stack of h-BN on monolayer MoS2, interface-2
functional: TASK
remark: the same calculation in HSE06 missed its lab check
valence band offset (VBM of monolayer MoS2 less that of h-BN): 0.23 eV
conduction band offset (CBM of h-BN less that of monolayer MoS2): 3.89 eV

gas-phase dissociative electron attachment e⁻ + Ru(EtCp)Me → Ru(EtCp) + CH3⁻
functional: PBE0-D3(BJ)//ωB97X-D3(BJ)
remark: not checked against measurements
reaction threshold energy from thermochemistry at 0 K: 3.01 eV

gas-phase dissociative electron attachment e⁻ + SiCl2(OMe) → SiCl2 + OCH3⁻
functional: ωB97M-V//ωB97X-D3(BJ)
remark: not checked against measurements
reaction threshold energy from thermochemistry at 0 K: 1.38 eV

TaNBr$_3$/ε-TaN(10$\bar{1}$1) (N-terminated surface)
functional: r2SCAN+rVV10//rev-vdW-DF2
remark: the same calculation in rev-vdW-DF2 missed its lab check
formation energy taking Ta(s), HBr(g), NH$_3$(g) and H$_2$(g) as the reference states: -7.99 eV